r2SCAN+rVV10 predicts that LaNbGe3 (P63/mmc) has a bulk modulus of 112 GPa.
r2SCAN predicts that Mn7SnN2 (P4/mmm) has a bulk modulus of 103 GPa.
r2SCAN+rVV10 gives Nb2Te9 (P-1, triclinic) a bulk modulus of 19 GPa.
r2SCAN+rVV10 gives AgInGeS4 (I-4, tetragonal) a bulk modulus of 36 GPa.
r2SCAN+U predicts that BiCu7O12 (Im-3, cubic) has a bulk modulus of 201 GPa.
r2SCAN+rVV10 predicts that Ga8Sb7As (F-43m, cubic) has a bulk modulus of 57 GPa.
r2SCAN gives Hf2Sb3Te (Cm, monoclinic) a bulk modulus of 81 GPa.
r2SCAN predicts that L21 Ni2MnSb has a bulk modulus of 149 GPa.